At the r2SCAN level, the (0001) surface plane of trigonal Zn$_8$Ti$_{12}$N$_9$ in No. 147 shows a γ$_{surf}$ of 0.89 J m⁻².
According to r²SCAN+rVV10, monoclinic InGa$_3$Te$_4$ in No. 14 has an average volume per atom of 31.7 Å3/atom.
At the HSE06 level, orthorhombic BaCdSiTe$_4$ in No. 23 shows a computed minimum direct energy gap of 1.43 eV and a computed SOC-corrected band gap of 1.22 eV.
According to HSE06, orthorhombic Zn$_2$TaN$_3$ in No. 36 has a computed minimum direct energy gap of 3.67 eV, a density of 7.71 g/cm^3 and an energy relative to competing phases of -66 meV per atom.